{"formula": "InGaZnO4 in the amorphous phase", "case": "O atom (bonded to 2 In and 1 Ga; 3.30 Å from the defect) at an O vacancy (charge 0; the missing O was bonded to 3 In and 1 Ga; nearest metals In at 1.7 Å, In at 2.2 Å, Ga at 2.2 Å, In at 2.3 Å and Ga at 3.5 Å)", "xc": "HSE06 on r2SCAN geometries", "remark": "such values missed their lab check; a learned potential made the glass; it may ionize in a larger cell", "¹⁷O quadrupole coupling constant (C_Q) [MHz]": 5.00}